Simulation summary

compound & symmetry & theory & remark & result \\
\hline
Sc3SiN & Pm-3m & r2SCAN & - & states at the Fermi level 0.54 per eV per atom \\
Sr2ZnAl3 & Pmm2 & r2SCAN & - & nearest neighbours (Zn–Al) 2.65 Å; nearest neighbours (Al–Al) 2.69 Å; nearest neighbours (Sr–Al) 3.37 Å; nearest neighbours (Sr–Zn) 3.38 Å \\
SrAgPdF6 & P-31c & r2SCAN & - & mean spins with what they induce (Pd) 0.99 μB \\
Al3TiN4 & Pm-3m & r2SCAN & - & net moment 0.03 μB per atom \\
LuSCl & Pmmn & r2SCAN+rVV10 & - & hole mass (along a) 0.55 m_e; hole mass (along b) 0.59 m_e \\
V4ZnGeN2 & P-6m2 & r2SCAN & metallic, and in good metals electrons carry most of the heat & bulk over shear modulus 1.38; longitudinal sound speed 6.39 km/s; transverse sound speed 3.88 km/s; mean sound speed 4.29 km/s; Debye temperature 561 K; minimum lattice thermal conductivity 1.5 W/(m K) \\
Ni2FeV3(PO4)6 & P1 & r2SCAN+U & - & net moment 0.00 μB per atom \\
Ti4AuZnN2 & P-6m2 & r2SCAN & - & permittivity at 633 nm (ε1) -0.35; permittivity at 633 nm (ε2) 18 \\